{"formula": "indium phosphide", "sg": "F-43m", "case": "Frank partial of vacancy type, 1/3⟨111⟩ partial dislocation, line along ⟨110⟩, fault in the (111) plane, core configuration of lowest energy found, periodic dipoles with 18 Å between cores", "xc": "r²SCAN", "remark": "the same calculation in HSE06 missed its lab check", "E_HOMO − E_VBM(bulk) over both dislocation cores, with bulk Eg = 1.03 eV [eV]": 0.10, "E_LUMO − E_VBM(bulk), lowest over both cores (bulk Eg = 1.03 eV) [eV]": 1.04}
{"formula": "nitrogen-on-oxygen substitutional defect in amorphous indium-gallium-zinc oxide (In:Ga:Zn molar ratio of 1:3:2)", "case": "O site originally coordinated by two Ga (1.86, 1.89 Å) and one In (2.19 Å), Fermi level at the CBM, referenced to ½N2 and ½O2", "xc": "r²SCAN", "remark": "a learned potential made the glass; not checked against measurements, and a related check on crystals missed; one site in one model", "defect formation energy, q = -1 [eV]": 3.66}